Calculated properties

C<sub>18</sub>H<sub>10</sub>Cl<sub>2</sub>As<sub>2</sub>O<sub>4</sub> in P2<sub>1</sub>/c by HSE06+D3(BJ) => density of states within about 0.4 eV of the Fermi energy 0.060 states/eV per atom